Computed values

Formula	Space group	System	Functional	Remark	Result	observed
Hf4FeGa	P4/mcc	Al substituting for Ga, 1 in 4	DFT-r2SCAN	-	unit-cell parameter a 6.435 Å; lattice parameter c 5.560 Å; mean dopant–neighbour distance over the 10 closest atoms 2.874 Å; relative variation of the volume per atom 0.387 %	-
cubic Ti4Co16CuNi3	P-43m, cubic	-	EAM (force field)	-	transverse elastic wave velocity in the polycrystal 2.871 km/s; Debye temperature (elastic) 412.7 K	-
Hf5Se4	I4/m	S substituting for Se, 1 in 12	r2SCAN+SOC	-	electronic DOS in a window of about ±0.4 eV centered on the Fermi energy 0.479 states/eV per atom	-
TiW4	I4/m	(110) surface, 14.9 Å film	r2SCAN+rVV10	-	surface energy γ 4.37 J/m²	-
tetragonal Ni5GaSe2	I4/mmm, tetragonal	two-dimensional crystal, number of layers: 1	DFT-r2SCAN	doubtful: it includes the strain energy of another functional's geometry	E_f -0.35 eV per atom	-
delta′-Ti2N	I41/amd	Zr substituting for Ti, 1 in 20	SevenNet-0 (machine-learned potential)	-	substitution energy E_sub 0.70 eV	-
cubic ZrIr7	Fm-3m, cubic	neutral vacancy on the Ir sublattice (next to 12 Ir), Ir-rich case, periodic cell with 32 atoms	DFT-PBEsol	doubtful	E_form 2.82 eV	-
(101) tetragonal Pd2Ge surface	I4/mmm, tetragonal	thickness t = 13.3 Å	DFT (LDA)	-	calculated bandgap 0.00 eV	-
(100) tetragonal HfZrAg surface	I4mm, tetragonal	thickness t = 8.0 Å	DFT (LDA)	-	electronic DOS in a window of about ±0.2 eV centered on the Fermi energy 1.110 states/eV per atom	-
triclinic SrPtAu11	P-1, triclinic	neutral vacancy on the Au sublattice (site 2 of 7), 26-atom host supercell	vdW-DF-cx	-	electronic DOS in a window of about ±0.4 eV centered on the Fermi energy 0.325 states/eV per atom	-
RuCu	-	(11-20) film, about 8 Å thick, with Mn for the outermost Ru	BEEF-vdW	-	magnetization M 0.61 Bohr magnetons per atom	-
trigonal Si8Ge5Sn3	P3m1, trigonal	Mn replacing Si (site 5 of 8), 1 of 24 replaced	rev-vdW-DF2	doubtful: the moment doesn't fit the electron count, so bands are partly filled on this k-mesh	total magnetic moment per cell 3.502 Bohr magnetons; largest local magnetic moment (spin contribution) 3.310 Bohr magnetons	-
LiNbO3-type zinc metastannate	R3c, rhombohedral	-	DFT-HSE06	-	calculated bandgap 3.15 eV	band gap = 3.4 eV
(10-11) rhombohedral AuAg4 surface	R-3m, rhombohedral	thickness t = 7.4 Å	HSE12s	-	work function 4.20 eV	-
(11-20) rhombohedral silver(I) chloride surface	R3m, rhombohedral	thickness t = 6.3 Å	DFT-HSE06	-	calculated bandgap 3.19 eV	bulk AgCl (Fm-3m): band gap = 3.25 eV (indirect)
orthorhombic Sr2GdO4	Pbam, orthorhombic	-	DFT-HSE06	-	largest local magnetic moment (spin contribution) 6.821 Bohr magnetons	-
tetragonal Ti2MoPd	P4/mmm, tetragonal	-	HISS	-	electronic DOS in a window of about ±0.4 eV centered on the Fermi energy 0.455 states/eV per atom	-
orthorhombic TiCo5	Cmmm, orthorhombic	-	DFT-PBEsol	-	bulk modulus 222 GPa	-
MgYSn2	I4/mmm	(100) surface, 6.8 Å film	SCAN+rVV10	doubtful: it includes the strain energy of another functional's geometry	surface energy γ 0.88 J/m²	-
tetragonal InAl3P2As2	P-4m2, tetragonal	-	DFT-HSE06	-	calculated width of the largest electronic gap close to EF 1.991 eV; calculated energy separation between the highest filled and lowest empty states 1.991 eV	-
rhombohedral GeBi2Te4	R-3m, rhombohedral	Rh replacing Ge, 1 of 4 replaced	DFT (LDA)	-	calculated width of the largest electronic gap close to EF 0.230 eV; calculated energy separation between the highest filled and lowest empty states 0.000 eV	undoped GeBi2Te4 (R-3m): band gap = 0.23 eV
(001) monoclinic Ti2VPd8 surface	C2/m, monoclinic	thickness t = 11.9 Å	DFT-PBEsol	-	electronic DOS in a window of about ±0.2 eV centered on the Fermi energy 0.749 states/eV per atom	-
(11-20) hexagonal Ni2SnSb surface	P-6m2, hexagonal	thickness t = 9.8 Å	r2SCAN+rVV10	-	electronic DOS in a window of about ±0.2 eV centered on the Fermi energy 0.585 states/eV per atom	-
tetragonal Co4Cu5	I4/mmm, tetragonal	-	DFT-PBEsol	-	electronic DOS in a window of about ±0.4 eV centered on the Fermi energy 0.869 states/eV per atom; spin polarization near the Fermi level -63.06 %; largest local magnetic moment (spin contribution) 1.567 Bohr magnetons	-
gamma-gallium(II) selenide	-	Hf replacing Ga (site 2 of 2), 1 of 14 replaced	DFT-r2SCAN	-	total magnetic moment per cell 1 Bohr magnetons; largest local magnetic moment (spin contribution) 0.366 Bohr magnetons	-
ScZrBi	-	slab cut parallel to the (001) plane, ~8 Å thick, indexed on the ordered crystal's axes, outermost Sc replaced by Lu	DFT-PBEsol	-	electronic DOS in a window of about ±0.2 eV centered on the Fermi energy 0.798 states/eV per atom	-
(11-20) hexagonal ScZrSnC surface	P63mc, hexagonal	thickness t = 8.3 Å	DFT-PBEsol	-	surface energy γ 2.00 J/m²	-
(100) orthorhombic TiW2NbO8 surface	Cmm2, orthorhombic	thickness t = 10.1 Å	BEEF-vdW	-	work function 4.22 eV	-
(110) tetragonal Y2TeSe surface	P4mm, tetragonal	thickness t = 5.8 Å	DFT-HSE06	-	calculated bandgap 0.00 eV	-
(010) orthorhombic Sc6IrAg5 surface	Cmmm, orthorhombic	thickness t = 14.3 Å	r2SCAN+D3(BJ)+SOC	doubtful: it includes the strain energy of another functional's geometry	surface energy γ 1.50 J/m²	-
tetragonal Ni5InP	P4/mmm, tetragonal	Sb replacing P, 1 of 4 replaced	SCAN+rVV10	doubtful: the average over energy may be far from the value at the Fermi level itself, and can even change the other way	electronic DOS in a window of about ±0.4 eV centered on the Fermi energy 0.427 states/eV per atom	-
MgPd2Sb	Fm-3m	(110) surface, 4.6 Å film	r2SCAN+SOC	-	surface energy γ 0.75 J/m²	-